First-principles data

formula  space group  method  result
Cs3SrSn2Br9  P-3m1  r2SCAN+rVV10  band center ε_4p − E_VBM of occupied Br states -2.87 eV
Rb2Ag2PaSe4  C2/m  r2SCAN+rVV10  band center ε_5f − E_VBM of occupied Pa states -0.93 eV; 4p-projected electron count per Se site in the occupied bands 4.8; band center ε_4p − E_VBM of occupied Se states -3.13 eV
RbLu2CuSeS3  Cmcm  r2SCAN  band center ε_3d − E_VBM of occupied Cu states -2.01 eV; 4p-projected electron count per Se site in the occupied bands 4.9; band center ε_4p − E_VBM of occupied Se states -2.98 eV; 3p-projected electron count per S site in the occupied bands 4.9; band center ε_3p − E_VBM of occupied S states -3.35 eV
cadmium thiogallate (CdGa2S4)  -  r2SCAN  band center ε_3p − E_VBM of occupied S states -1.95 eV
Tl3Mn2Cl7  I4/mmm  r2SCAN+U+rVV10  band center ε_3p − E_VBM of occupied Cl states -2.12 eV
NbIBrCl2  Immm  r2SCAN+rVV10  band center ε_3p − E_VBM of occupied Cl states -2.92 eV
CsAgZrS3  P2_1/m  r2SCAN+rVV10  band center ε_3p − E_VBM of occupied S states -2.64 eV
WMo3Se2S6  P-6m2  r2SCAN+rVV10  band center ε_3p − E_VBM of occupied S states -4.09 eV
K2MnP2S7  P-1  r2SCAN+rVV10  band center ε_3p − E_VBM of occupied S states -2.66 eV
Rb3PbCr2Br9  Cm  r2SCAN+U+rVV10  band center ε_3d − E_VBM of occupied Cr states -2.16 eV; 4p-projected electron count per Br site in the occupied bands 5.6; band center ε_4p − E_VBM of occupied Br states -3.06 eV
LaAgSnTe3  P2_1/m  r2SCAN+rVV10  band center ε_5s − E_VBM of occupied Sn states -5.90 eV; 5p-projected electron count per Sn site in the occupied bands 1.9; 5s-projected electron count per Te site in the occupied bands 1.7; band center ε_5s − E_VBM of occupied Te states -11.17 eV; 5p-projected electron count per Te site in the occupied bands 4.5; band center ε_5p − E_VBM of occupied Te states -2.55 eV
stannite-type Cu2ZnSiS4  -  r2SCAN  band center ε_3p − E_VBM of occupied S states -4.39 eV
AuSbBr4  C2/c  r2SCAN+rVV10  band center ε_4p − E_VBM of occupied Br states -2.43 eV
Tl3Tb2ErSe6  C2/m  r2SCAN+rVV10  band center ε_4p − E_VBM of occupied Se states -2.73 eV
Zn2Sn2Sb3As  C2  r2SCAN+rVV10  band center ε_4p − E_VBM of occupied As states -3.23 eV
AgIn2Po3I  Cm  r2SCAN+rVV10  band center ε_6p − E_VBM of occupied Po states -2.48 eV; 5p-projected electron count per I site in the occupied bands 5.3; band center ε_5p − E_VBM of occupied I states -2.94 eV
Bi6CdS8I4  P-1  r2SCAN+rVV10  band center ε_3p − E_VBM of occupied S states -1.97 eV; 5p-projected electron count per I site in the occupied bands 5.3; band center ε_5p − E_VBM of occupied I states -1.50 eV
CsLaI4  Cmc2_1  r2SCAN+rVV10  band center ε_5p − E_VBM of occupied I states -1.11 eV
Ga2Se2S  Cc  r2SCAN  band center ε_3p − E_VBM of occupied S states -1.98 eV
RbPdPSe4  I4/mcm  r2SCAN+rVV10  band center ε_4p − E_VBM of occupied Se states -2.55 eV
AgGaTeSe  I212121  r2SCAN+rVV10  band center ε_5s − E_VBM of occupied Te states -11.23 eV; 5p-projected electron count per Te site in the occupied bands 4.4; band center ε_5p − E_VBM of occupied Te states -2.61 eV; 4p-projected electron count per Se site in the occupied bands 4.6; band center ε_4p − E_VBM of occupied Se states -3.09 eV
Ba3GaAs3  Cmce  r2SCAN+rVV10  band center ε_4s − E_VBM of occupied As states -9.54 eV; 4p-projected electron count per As site in the occupied bands 4.5; band center ε_4p − E_VBM of occupied As states -1.33 eV
BaSmCuS3  Cmcm  r2SCAN  band center ε_3p − E_VBM of occupied S states -2.69 eV
CdInSbTe  R3m  r2SCAN+rVV10  band center ε_5s − E_VBM of occupied Sb states -9.05 eV; 5p-projected electron count per Sb site in the occupied bands 3.7; band center ε_5p − E_VBM of occupied Sb states -2.12 eV; 5s-projected electron count per Te site in the occupied bands 1.8; band center ε_5s − E_VBM of occupied Te states -11.23 eV; 5p-projected electron count per Te site in the occupied bands 4.9
Y2Te2S  Ibam  r2SCAN+rVV10  band center ε_3p − E_VBM of occupied S states -3.23 eV
Rb5NpS6  C2/m  r2SCAN+rVV10  band center ε_3p − E_VBM of occupied S states -1.33 eV
CsLiBi2Se4  Cmcm  r2SCAN+rVV10  band center ε_4p − E_VBM of occupied Se states -1.74 eV
Cs2Sc2TeSe3  P3m1  r2SCAN+rVV10  band center ε_5p − E_VBM of occupied Te states -2.01 eV; 4p-projected electron count per Se site in the occupied bands 5.0; band center ε_4p − E_VBM of occupied Se states -2.66 eV
BaCeBr6  Cc  r2SCAN+rVV10  band center ε_4p − E_VBM of occupied Br states -1.20 eV
Hg3HfSe2Cl6  P-3m1  r2SCAN+rVV10  band center ε_3p − E_VBM of occupied Cl states -1.69 eV
Tl2MnGeTe4  I-42m  r2SCAN+rVV10  band center ε_4s − E_VBM of occupied Ge states -9.24 eV; 4p-projected electron count per Ge site in the occupied bands 2.5; 5s-projected electron count per Te site in the occupied bands 1.8; band center ε_5s − E_VBM of occupied Te states -10.76 eV; 5p-projected electron count per Te site in the occupied bands 4.4; band center ε_5p − E_VBM of occupied Te states -2.18 eV
AgBiSCl2  Cmcm  r2SCAN  band center ε_3p − E_VBM of occupied S states -3.10 eV; 3p-projected electron count per Cl site in the occupied bands 5.5; band center ε_3p − E_VBM of occupied Cl states -3.19 eV